Calculated properties

In5NP2As2 in R3m, -2.4% biaxial strain in the (0001) plane by vdW-DF3-opt1 => strain energy per atom 11.72 meV/atom, average in-plane stress (tensile positive) -3.184 GPa